Task: estimate the PBEsol ΔSCF on r2SCAN+rVV10 geometries result for a surface Si atom (bonded to 4 Ni, and to C and Co of the adsorbate; 0.2 Å above the adsorbate-free surface's top heavy atom) beside intact adsorbed CoCp(CO)2 on pristine (010) facet of Pnma NiSi (smallest lattice constant b) (adsorbate coverage of 0.89 per nm²) (remark: its lab check passed, but had no case like this; the thin slab distorts; the surface is metastable, as it has a lower form; partly dissociated, with a bond stretched by over 18%).
Answer: core-level Si 2p3/2 binding energy (from the Fermi level, calibrated to one measured line) 99.64 eV and core-level Si 2p3/2 binding-energy shift (relative to the substrate's own line) -0.12 eV

Task: estimate the PBEsol ΔSCF on r2SCAN+rVV10 geometries result for a surface Si atom (bonded to H and 2 Si, and to S of the adsorbate; 0.3 Å above the adsorbate-free surface's top heavy atom) beside adsorbed atomic S on Si(111) slab with every first-layer Si singly terminated by H (adsorbate coverage of 0.87 per nm²) (remark: its lab check passed, but had no case like this; at best metastable, as a reacted form is lower; a bond of the surface opens).
Answer: core-level Si 2p3/2 binding energy (from the vacuum level of the adsorbate-free surface, calibrated to one measured line) 104.51 eV and core-level Si 2p3/2 binding-energy shift (relative to the substrate's own line) 0.38 eV

Task: estimate the r2SCAN ΔSCF on r2SCAN+rVV10 geometries result for a Si atom (in Cl3Si; bonded to 3 Cl, and to O of the surface) of the adsorbed product of the step SiCl4 → SiCl3* + Cl* on bare m-HfO2(-111) surface (adsorbate coverage of 0.76 per nm²) (remark: its lab check passed, but had no case like this; the product may have lower forms).
Answer: core-level Si 2p3/2 binding energy (from the vacuum level of the adsorbate-free surface, calibrated to one measured line) 108.82 eV